Computed values

| compound | case | theory | minimum C–O bond length [angstrom] | longest C-O bond distance [angstrom] | C-C bond distance [angstrom] | vertical offset Δz from the highest non-H atom of the pre-adsorption surface [angstrom] |
|---|---|---|---|---|---|---|
| bare (0001)-oriented cobalt surface | C atom (bonded to 2 O and C) of intact adsorbed EtCOOH, areal coverage of 1.19 per square nanometer | r2SCAN+rVV10 | 1.25 | 1.31 | 1.49 | 2.9 |